| compound | space group | system | functional | remark | result |
|---|---|---|---|---|---|
| the reaction Hf(CH3)* → Hf(CH2)* + H* on Hf/N-terminated HfN(100) | - | - | rev-vdW-DF2 | this method missed its lab check; the barrier may be too low, as DFT didn't follow the whole path | activation energy (Ea) relative to the adsorbed reactant state 0.56 eV |
| hydroxylated MgO(111), with 13.1 bridging OH per nm² | - | Zr atom (bonded to 4 Cl, and to 3 O of the surface) of intact adsorbed ZrCl4, coverage 1.09 per nm² | HSE06 ΔSCF on r2SCAN+rVV10 geometries | not checked against measurements; less sure for a transition metal in a compound | Zr 3d5/2 chemical shift referenced to the zirconium atom bonded to 4 Cl in the free ZrCl4 molecule -4.37 eV |
| amorphous Ga-Zn oxide (Ga:Zn = 1:2) | - | Ga atom (bonded to 4 O; 3.11 Å from the defect) at an O vacancy holding one H (charge -1; as H on metal; the missing O was bonded to 4 Zn; nearest metals Zn at 1.8 Å, Zn at 1.8 Å, Zn at 2.0 Å, Zn at 2.2 Å and Ga at 3.1 Å) | LAK on r2SCAN geometries | such values missed their lab check; a learned potential made the glass; it may ionize in a larger cell; metals trap two of the electrons, and in HSE06 such forms are almost never as stable as charge +1 | C_Q (e²qQ/h) of ⁷¹Ga 10.9 MHz |
| α-cristobalite SiO2(101) surface with 4.9 single silanol groups per nm² | - | gain peak (mostly the O-H stretch of hydrogen-bonded OH bonded to Si; the higher in wavenumber of 2 such) in the infrared difference spectrum (after less before, reacting groups only, field normal to the surface, 20 cm-1 line width) of the step Ru(chd)(CO)3 → Ru(chd)(CO)2* + CO (chd = 1,3-cyclohexadiene), 1.6 nm² cell | r2SCAN+rVV10 | such values missed their lab check in r2SCAN+rVV10; the product may have lower forms | wave number (harmonic) 3758 cm⁻¹ |
| a single Ti adatom on W(110) under 3% of biaxial tension | - | - | r2SCAN+rVV10 | - | minimum adatom–W distance at the TS of the lowest-barrier hop 2.52 angstrom; saddle-point height over the outermost atom of the clean surface, lowest-energy hopping path 2.01 angstrom; Bader charge in the transition state (TS) of the easiest hop 0.81 e; absolute Hirshfeld spin moment of the adatom at the saddle point of the easiest hop 1.26 Bohr magnetons |
| TiN(111), with a full layer of NH in the places of the next N | - | surface N atom (bonded to H and Ti, and to N of the adsorbate; 1.1 Å above the adsorbate-free surface's top heavy atom) beside adsorbed atomic N, coverage 1.08 per nm² | PBEsol ΔSCF on r2SCAN+rVV10 geometries | its lab check passed, but had no case like this; an idealized termination; a bond of the surface opens | N 1s core-level binding energy (CLBE, Fermi-level reference, aligned to one measured peak) 397.81 eV; N 1s chemical shift referenced to the substrate's own N 1s line 0.38 eV |
| the reaction HCOOH* → HCOO* + H* on Rh(111) precovered with 3.0 PF3 per nm² | - | 1.01 nm² cell | harmonic transition-state theory on optB88-vdW//rev-vdW-DF2 | the same calculation in rev-vdW-DF2 missed its lab check on clean surfaces' barriers; any barrier to entering the layer is left out | log10 of the unblocked reaction probability per gas-surface encounter at 300 °C (no blocking by the layer) 0.0 |
| H2 adsorbed on Mo(321) precovered with 2.7 CH2CHCH2 per nm² | - | 1.11 nm² cell | r2SCAN+rVV10//rev-vdW-DF2 | the same calculation in rev-vdW-DF2 missed its lab check on clean surfaces | adsorption energy, with more negative values meaning stronger binding -0.29 eV |
| O interstitial near the amorphous Hf0.5Zr0.5O2/amorphous SiO2 interface | - | 5.8 Å into the amorphous Hf0.5Zr0.5O2 from interface 2, bonded to 2 O at charge +2, bonded to 1 Hf + 2 Zr at charge -2 | HSE | one site in one model; the defect moves or rebonds away from this site; not converged with the cell's size; its depth differs with its charge; this method missed its lab check | ε(0/-2) − E_VBM, a-Hf0.5Zr0.5O2 1.86 eV; (0/-2) charge transition level below the CBM of amorphous Hf0.5Zr0.5O2 3.45 eV; ε(0/-2) − E_VBM, a-SiO2 2.44 eV; (0/-2) charge transition level below the CBM of amorphous SiO2 5.04 eV |
| SiHCl3* → SiCl3* + H* over Si-terminated NiSi2(111) in the presence of 1.7 PF3 per nm² | - | 1.15 nm² cell | optB88-vdW//rev-vdW-DF2 | the same calculation in rev-vdW-DF2 missed its lab check on clean surfaces' barriers | activation energy (Ea) relative to the adsorbed reactant state 0.44 eV; TS energy vs. gas-phase reactant -0.15 eV; transition-state destabilization relative to the clean surface, both energies referenced to the gas (positive = less stable) -0.20 eV |
| non-crystalline In-Ga oxide of metal composition In:Ga = 1:2 | - | Ga atom (bonded to 4 O; 3.08 Å from the defect) at interstitial H (charge +1; as a hydroxyl; nearest metals Ga at 2.4 Å, In at 2.6 Å, In at 2.7 Å, In at 3.0 Å and Ga at 3.1 Å) | r²SCAN | such values missed their lab check; a learned potential made the glass | C_Q (e²qQ/h) of ⁷¹Ga 11.2 MHz; quadrupole asymmetry parameter η 0.68 |
| indium metal | I4/mmm | body-centred tetragonal structure, in shear on (011) along [1-11], other stresses relaxed | GGA-PBEsol | in r2SCAN the structure is unstable, or nearly so, even before it's strained; so low a stress is rough, and there may be a later peak | Cauchy shear stress τ under 19.2% shear deformation 0.61 GPa; Cauchy shear stress τ under 21% shear deformation 0.56 GPa; Cauchy shear stress τ under 24.5% shear deformation 0.46 GPa |